Simulation summary

[HSE06] ordered Mg0.4Zn0.6S0.4Se0.6 (Imm2): calculated minimum direct band gap = 2.981 eV, reciprocal of the direction-averaged inverse hole effective mass = 0.534 mₑ
[evGW0@r²SCAN] He (helium) (Fm-3m), at p = 4 GPa: calculated minimum direct band gap = 29.10 eV
[r²SCAN] RhBaO6Cl (P312) (remark: doubtful: two programs disagree under PBEsol): calculated minimum direct band gap = 1.335 eV
[DSH] FrRb2SbTe4 (I-42m): calculated minimum direct band gap = 2.138 eV
[evGW@r²SCAN] AgNaO2 (Pmmm): calculated minimum direct band gap = 3.242 eV
[HSE06] LuBa2O3F (P4/nmm): calculated minimum direct band gap = 4.900 eV
[revM11] ScY3O6 (R3): calculated minimum direct band gap = 11.63 eV
[evGW0@PBEsol] Zn5MgS6 (C222), -3% uniaxial strain parallel to [001]: calculated minimum direct band gap = 3.686 eV, median photon energy of the optical transitions = 7.862 eV
[rev-vdW-DF2] SnPbS2 (P21/m): calculated minimum direct band gap = 0.867 eV
[B3LYP] ordered Sn0.5Ge0.5S0.5Se0.5 (P21/m), -1% biaxial strain parallel to (001): calculated minimum direct band gap = 1.980 eV
[SG4] GaAlAs2 (C2/m) (remark: doubtful: the gap is so narrow that the bands may be crossed or inverted): calculated minimum direct band gap = 0.335 eV
[r²SCAN] TiPb2O4 (I4/mmm), lattice fixed to that of Ca2TiO4: calculated minimum direct band gap = 1.360 eV
[HSE06+D3] C2N2S3 (Pnma), at 8 GPa: calculated minimum direct band gap = 3.400 eV
[GW (G0W0@HSE06)] Ag3K2RbC6 (C2/m): calculated minimum direct band gap = 4.841 eV
[r²SCANh] KCO2H (Cmcm), +1% biaxial strain parallel to (100): calculated minimum direct band gap = 5.766 eV, median photon energy of the optical transitions = 14.36 eV
[HSE06] ZnAg2SnS4 (I222): calculated minimum direct band gap = 2.587 eV
[CAM-B3LYP] Cu4ZnCdGe2S2Se6 (Cm), at 1.5 GPa: calculated minimum direct band gap = 3.778 eV
[HSE06] WCuRbO4 (I-4), -1.5% biaxial strain parallel to (001): calculated minimum direct band gap = 3.587 eV, energy difference ΔE with respect to the unstrained lattice = 1.507 meV/atom, mean in-plane stress σ_∥ (positive = tensile) = -0.689 GPa
[WC] Mg3V2O8 (magnesium orthovanadate) (R-3m): calculated minimum direct band gap = 3.189 eV [measured: Mg3V2O8 (Cmce): optical gap 3.85 eV (fundamental absorption boundary, optical absorption)]
[rev-vdW-DF2] AsOF (P21), -1% biaxial strain parallel to (010): calculated minimum direct band gap = 4.278 eV
[B3PW91] CuGaTeS (Cc), +2% biaxial strain in the (001) plane, other dimensions held: calculated minimum direct band gap = 1.730 eV
[HSE06] ordered RbInAs0.75P0.25 (P1): calculated minimum direct band gap = 1.187 eV, reciprocal of the direction-averaged inverse hole effective mass = 0.815 mₑ
[mBJ] ordered PbSn3Se3.5S0.5 (Cm), +2% biaxial strain parallel to (010): calculated minimum direct band gap = 0.898 eV
[r²SCAN] In2AlPAs2 (P3m1), at 3 GPa: calculated minimum direct band gap = 1.111 eV